Calculations on Ag2GeAsSe4 (space group P1, triclinic) with r2SCAN meta-GGA yield an ε1 at 633 nm of 16 and an ε2 at 633 nm of 11.

Calculations on Sc6CuAg5 (space group Immm, orthorhombic) with r2SCAN meta-GGA yield an ε1 at 633 nm of -2.3 and an ε2 at 633 nm of 6.5.

Calculations on PdCu5Si2 (space group Immm, orthorhombic) with r2SCAN meta-GGA yield an ε1 at 633 nm of -8.9 and an ε2 at 633 nm of 14.

Calculations on Zr5Si3 (space group I4/mcm) with r2SCAN meta-GGA yield an ε1 at 633 nm of 5.0 and an ε2 at 633 nm of 17.

With r2SCAN meta-GGA, we obtain for Cu3Ag (space group Pmmm, orthorhombic) an ε1 at 633 nm of -11 and an ε2 at 633 nm of 6.4.

Calculations on Mg14CuSn (space group P-6m2, hexagonal) with r2SCAN meta-GGA yield an ε1 at 633 nm of -32 and an ε2 at 633 nm of 16.

Calculations on Y2MgRh4Sn3 (space group P-4m2, tetragonal) with r2SCAN meta-GGA yield an ε1 at 633 nm of -1.2 and an ε2 at 633 nm of 16.

Calculations on YTi2Ge2 (space group I4/mmm, tetragonal) with r2SCAN meta-GGA yield an ε1 at 633 nm of 8.0 and an ε2 at 633 nm of 19.

Calculations on Ti7Bi2 (space group P-62m, hexagonal) with r2SCAN meta-GGA yield an ε1 at 633 nm of 2.4 and an ε2 at 633 nm of 25.

Calculations on La2Pt6ZnP (space group Pmmn, orthorhombic) with r2SCAN meta-GGA yield an ε1 at 633 nm of 1.2 and an ε2 at 633 nm of 19.

Calculations on Hf2Zn3Ga3 (space group Pmmm) with r2SCAN meta-GGA yield an ε1 at 633 nm of 16 and an ε2 at 633 nm of 22.

With r2SCAN meta-GGA, we obtain for BaCa2Ga2Al2 (space group R-3m) an ε1 at 633 nm of 9.4 and an ε2 at 633 nm of 31.